First-principles data

Sr$_4$Pd$_3$In (No. 25); r²SCAN; CIE L*: 77; redness (a*): -1; b* coordinate in CIELAB colour space: 9; metric chroma C*$_{ab}$: 9
ZrRhIr$_2$ (No. 123); r²SCAN; CIE L*: 77; redness (a*): 5; b* coordinate in CIELAB colour space: -2; metric chroma C*$_{ab}$: 6
Y$_4$BiSeS$_2$ (No. 10); r²SCAN; CIE L*: 63; redness (a*): 7; b* coordinate in CIELAB colour space: 3; metric chroma C*$_{ab}$: 8
Pd$_4$SnSi$_3$ (No. 6); r²SCAN; CIE L*: 78; redness (a*): -1; b* coordinate in CIELAB colour space: 0.00; metric chroma C*$_{ab}$: 1
Ba$_3$Ta$_2$S$_7$ (No. 139); r2SCAN+rVV10; CIE L*: 53; redness (a*): -1; b* coordinate in CIELAB colour space: -13; metric chroma C*$_{ab}$: 13
Zn$_3$Ga$_4$Al (No. 166); r²SCAN; CIE L*: 95; redness (a*): 0.00; b* coordinate in CIELAB colour space: -1; metric chroma C*$_{ab}$: 1
Sc$_2$Rh$_5$SnB$_2$ (No. 127); r²SCAN; CIE L*: 76; redness (a*): -2; b* coordinate in CIELAB colour space: 7; metric chroma C*$_{ab}$: 7
Sc$_2$CoAu (No. 123); r²SCAN; CIE L*: 69; redness (a*): 3; b* coordinate in CIELAB colour space: -4; metric chroma C*$_{ab}$: 5
Y$_2$Pd$_3$Ag$_2$ (No. 12); r²SCAN; CIE L*: 76; redness (a*): 1; b* coordinate in CIELAB colour space: 8; metric chroma C*$_{ab}$: 8
Y$_4$Co$_3$Ga$_{16}$ (No. 123); r²SCAN; CIE L*: 81; redness (a*): 0.00; b* coordinate in CIELAB colour space: 0.00; metric chroma C*$_{ab}$: 0.00
NiAu2Zn5 (I4/mmm); r²SCAN; CIE L*: 79; redness (a*): 1; b* coordinate in CIELAB colour space: -3; metric chroma C*$_{ab}$: 3
Mg$_2$Pd$_4$Pt$_2$B (No. 139); r²SCAN; CIE L*: 83; redness (a*): 1; b* coordinate in CIELAB colour space: 5; metric chroma C*$_{ab}$: 5
TaPd$_6$Ag (No. 123); r²SCAN; CIE L*: 85; redness (a*): 0.00; b* coordinate in CIELAB colour space: 2; metric chroma C*$_{ab}$: 2
CaRu$_2$AsP (No. 107); r²SCAN; CIE L*: 74; redness (a*): -2; b* coordinate in CIELAB colour space: 3; metric chroma C*$_{ab}$: 3
BaAg$_4$Al$_4$ (No. 137); r²SCAN; CIE L*: 83; redness (a*): 0.00; b* coordinate in CIELAB colour space: 1; metric chroma C*$_{ab}$: 1
SrZnIn3 (Cmcm); r²SCAN; CIE L*: 81; redness (a*): 3; b* coordinate in CIELAB colour space: -6; metric chroma C*$_{ab}$: 7
RhPt$_7$ (No. 225); r²SCAN; CIE L*: 90; redness (a*): -1; b* coordinate in CIELAB colour space: 3; metric chroma C*$_{ab}$: 3
CaAg$_3$In$_2$ (No. 63); r²SCAN; CIE L*: 88; redness (a*): -1; b* coordinate in CIELAB colour space: 2; metric chroma C*$_{ab}$: 2
Ti$_2$Pd$_3$Pt$_3$ (No. 194); r²SCAN; CIE L*: 83; redness (a*): 0.00; b* coordinate in CIELAB colour space: -2; metric chroma C*$_{ab}$: 2
HfZr$_3$Ni$_2$ (No. 42); r²SCAN; CIE L*: 82; redness (a*): 0.00; b* coordinate in CIELAB colour space: 6; metric chroma C*$_{ab}$: 6
V$_3$Mo$_7$ (No. 12); r²SCAN; CIE L*: 81; redness (a*): -1; b* coordinate in CIELAB colour space: 2; metric chroma C*$_{ab}$: 2
Y$_3$Ir$_2$Si$_2$ (No. 63); r²SCAN; CIE L*: 74; redness (a*): 4; b* coordinate in CIELAB colour space: 3; metric chroma C*$_{ab}$: 5
Hf$_3$TaNi$_{12}$ (No. 123); r²SCAN; CIE L*: 83; redness (a*): -2; b* coordinate in CIELAB colour space: 2; metric chroma C*$_{ab}$: 3
Sc$_5$NS$_4$ (No. 139); r²SCAN; CIE L*: 75; redness (a*): 4; b* coordinate in CIELAB colour space: 60; metric chroma C*$_{ab}$: 60